DFT results

the bcc Mo(110) / about 4 Å of melt-quenched MoO2 / bcc Mo(110) junction, mean of 3 small samples, listed from the bottom up, close-packed rows parallel / DFT-r2SCAN (remark: this method missed its lab check; a learned potential made the glass; the film has reacted with the leads; it has moments that may be an artifact) / rigid work of separation at the weakest rigid cut: 2.57 J m-2 / work of separation after relaxation at the weakest rigid cleavage plane: 0.803 J m-2
Al2O3 (R-3c), cleavage on the (10-10) plane, corundum-type structure, cut between atomic planes 1.15 Å apart, with O outermost on both sides / DFT-r2SCAN (remark: not checked against measurements) / sum of the unrelaxed surface energies of the two cleavage faces (γ_1 + γ_2): 7.76 J m-2 / maximum traction under rigid separation: 56.2 GPa / crack opening at the maximum of the traction–separation curve: 0.52 Å / rigid W_sep per broken bond: 1.87 eV
melt-quenched TaN film of about 10 Å thickness between two fcc Rh(111) crystals, lowest total energy among 3 small samples, order bottom to top, close-packed directions parallel, twinned leads / DFT-r2SCAN (remark: this method missed its lab check; a learned potential made the glass; the film is partly ordered; it has moments that may be an artifact) / rigid work of separation at the weakest rigid cut: 3.50 J m-2 / work of separation after relaxation at the weakest rigid cleavage plane: 3.39 J m-2 / rigid W_sep between the lower Rh and the TaN: 5.62 J m-2 / rigid W_sep between the TaN and the upper Rh: 6.32 J m-2
melt-quenched Ta3SiN2 film of about 10 Å thickness between two fcc Cu(111) crystals, lowest total energy among 3 small samples, order bottom to top, close-packed directions parallel, twinned leads / DFT-r2SCAN (remark: this method missed its lab check; a learned potential made the glass) / rigid work of separation at the weakest rigid cut: 2.78 J m-2 / work of separation after relaxation at the weakest rigid cleavage plane: 2.29 J m-2 / rigid W_sep between the lower Cu and the Ta3SiN2: 2.78 J m-2 / rigid W_sep between the Ta3SiN2 and the upper Cu: 3.19 J m-2
melt-quenched TiN film of about 10 Å thickness between two fcc Al(111) crystals, mean of 3 small samples, listed from the bottom up, close-packed rows parallel, the two leads aligned / DFT-r2SCAN (remark: this method missed its lab check; a learned potential made the glass; the film has reacted with the leads) / rigid work of separation at the weakest rigid cut: 1.81 J m-2 / work of separation after relaxation at the weakest rigid cleavage plane: 1.63 J m-2
Si3N4 (P6_3/m, #176), mode I cleavage on (10-11), β-Si3N4-type structure, cut between atomic planes 0.26 Å apart, with N outermost on both sides / r²SCAN+rVV10 on r²SCAN geometries (remark: not checked against measurements) / sum of the unrelaxed surface energies of the two cleavage faces (γ_1 + γ_2): 8.25 J m-2 / maximum traction under rigid separation (estimated at the r2SCAN peak-traction opening): 63.5 GPa
AlN (P6_3mc, #186), mode I cleavage on (01-12), wurtzite structure, a corrugated cut whose sides interlock by 0.61 Å, with N outermost on both sides / PBEsol on rescaled r²SCAN geometries (remark: not checked against measurements; may depend on the slab's thickness; this cut was chosen for its relaxed work, and a flat one may break fewer bonds) / sum of the unrelaxed surface energies of the two cleavage faces (γ_1 + γ_2): 8.76 J m-2
W/TaN/W sandwich with bcc (110) leads and ~10 Å of melt-quenched TaN, lowest-energy structure of 3 small-cell samples, stack written from bottom to top, close-packed directions parallel / DFT-r2SCAN (remark: this method missed its lab check; a learned potential made the glass) / rigid work of separation at the weakest rigid cut: 5.24 J m-2 / work of separation after relaxation at the weakest rigid cleavage plane: 3.39 J m-2 / rigid W_sep between the lower W and the TaN: 5.75 J m-2 / rigid W_sep between the TaN and the upper W: 5.76 J m-2
CsCl-type RuAl(110) / about 10 Å of melt-quenched Ti3SiN4 / CsCl-type RuAl(110) junction, lowest-energy structure of 3 small-cell samples, stack written from bottom to top, close-packed directions parallel / RPBE (remark: the same calculation in r2SCAN missed its lab check; a learned potential made the glass) / rigid work of separation at the weakest rigid cut: 3.44 J m-2 / work of separation after relaxation at the weakest rigid cleavage plane: 2.35 J m-2 / rigid work of separation (between the lower RuAl and the Ti3SiN4): 3.44 J/m² / rigid work of separation (between the Ti3SiN4 and the upper RuAl): 3.63 J/m²
melt-quenched W2N film of about 10 Å thickness between two fcc Ir(111) crystals, mean of 3 small samples, listed from the bottom up, close-packed rows parallel, the two leads aligned / DFT-r2SCAN (remark: this method missed its lab check; a learned potential made the glass) / rigid work of separation at the weakest rigid cut: 4.08 J m-2 / work of separation after relaxation at the weakest rigid cleavage plane: 3.93 J m-2
melt-quenched W2C film of about 10 Å thickness between two fcc Ir(111) crystals, E_min of 3 small samples, layers bottom to top, close-packed rows parallel, leads mutually aligned / DFT-r2SCAN (remark: this method missed its lab check; a learned potential made the glass) / rigid work of separation at the weakest rigid cut: 4.14 J m-2 / work of separation after relaxation at the weakest rigid cleavage plane: 3.97 J m-2 / rigid W_sep between the lower Ir and the W2C: 6.13 J m-2 / rigid W_sep between the W2C and the upper Ir: 6.10 J m-2
melt-quenched Ti3SiN4 film of about 10 Å thickness between two fcc Cu(111) crystals, E_min of 3 small samples, layers bottom to top, close-packed rows parallel, leads mutually aligned / DFT-PBEsol (remark: the same calculation in r2SCAN missed its lab check; a learned potential made the glass) / rigid work of separation at the weakest rigid cut: 2.13 J m-2 / work of separation after relaxation at the weakest rigid cleavage plane: 1.53 J m-2 / rigid W_sep between the lower Cu and the Ti3SiN4: 2.83 J m-2 / rigid W_sep between the Ti3SiN4 and the upper Cu: 2.13 J m-2
Mo/TiN/Mo sandwich with bcc (110) leads and ~15 Å of melt-quenched TiN, lowest-energy structure of 3 small-cell samples, stack written from bottom to top, close-packed directions parallel / DFT-PBEsol (remark: the same calculation in r2SCAN missed its lab check; a learned potential made the glass) / rigid work of separation at the weakest rigid cut: 4.75 J m-2 / work of separation after relaxation at the weakest rigid cleavage plane: 3.78 J m-2 / rigid W_sep between the lower Mo and the TiN: 4.88 J m-2 / rigid W_sep between the TiN and the upper Mo: 6.10 J m-2
LiNbO3 (R3c, #161), mode I cleavage on (11-20), LiNbO3-type structure, a corrugated cut whose sides interlock by 0.73 Å, with O outermost on both sides / PBEsol on rescaled r²SCAN geometries (remark: not checked against measurements; this cut was chosen for its relaxed work, and a flat one may break fewer bonds) / sum of the unrelaxed surface energies of the two cleavage faces (γ_1 + γ_2): 3.80 J m-2 / maximum traction under rigid separation (estimated at the r2SCAN peak-traction opening): 25.6 GPa
TiO2 (P4_2/mnm, #136), mode I cleavage on (110), tetragonal rutile structure, split between adjacent oxygen planes spaced 0.71 Å apart / DFT-r2SCAN (remark: not checked against measurements) / sum of the unrelaxed surface energies of the two cleavage faces (γ_1 + γ_2): 3.33 J m-2 / maximum traction under rigid separation: 26.0 GPa / crack opening at the maximum of the traction–separation curve: 0.45 Å / rigid W_sep per broken bond: 2.00 eV
Mo/Mo2O5/Mo sandwich with bcc (110) leads and ~7 Å of melt-quenched Mo2O5, lowest-energy structure of 3 small-cell samples, stack written from bottom to top, close-packed directions parallel / RPBE (remark: the same calculation in r2SCAN missed its lab check; a learned potential made the glass; the film has reacted with the leads) / rigid work of separation at the weakest rigid cut: 1.87 J m-2 / work of separation after relaxation at the weakest rigid cleavage plane: 0.66 J m-2 / rigid W_sep between the lower Mo and the Mo2O5: 7.51 J m-2 / rigid W_sep between the Mo2O5 and the upper Mo: 5.60 J m-2